Calculated properties

| Formula | Space group | System | Method | Remark | Result |
|---|---|---|---|---|---|
| hexagonal lanthanum(III) oxide | P-3m1 | Pd replacing La | DD-RSH-CAM | - | nearest-neighbour distance dNN of Pd (neighbour: O), charge -2 2.09 Å; Δr(Pd) from the lattice site, q = -2 1.06 Å; nearest-neighbour distance dNN of Pd (neighbour: O), charge -3 2.06 Å; Δr(Pd) from the lattice site, q = -3 1.21 Å |
| Ta (elemental tantalum) | Im-3m | S substituting for Ta in an off-center position | r2SCAN | not checked against measurements | defect formation energy relative to the lowest-energy S site 0.65 eV |
| gaseous SiHMeCl | - | name: chlorohydrido(methyl)silicon | binary-encounter-Bethe (BEB) theory on Hartree-Fock orbitals with an ωB97M-V threshold | not checked against measurements | 70 eV total electron ionisation (EI) cross-section 9.70 Å²; 100 eV total electron ionisation (EI) cross-section 9.21 Å²; 200 eV total electron ionisation (EI) cross-section 7.01 Å²; 500 eV total electron ionisation (EI) cross-section 3.97 Å²; 1000 eV total electron ionisation (EI) cross-section 2.37 Å² |
| interstitial Ru atom in amorphous hydrogenated silicon nitride, a-SiN:H, containing 20 at.% H | - | averaged over the lowest-energy site in each cell | HSE06 on r2SCAN geometries | not checked against measurements; the glass is a bond-switching model | (2+/+) charge transition level above the VBM 1.51 eV; (+/0) charge transition level above the VBM 1.97 eV; (0/-) charge transition level above the VBM 3.10 eV |